Simulation summary

At the PBE level, C15 Au2Na (remark: without LO-TO splitting) shows a highest Γ-point phonon frequency of 191 cm⁻¹.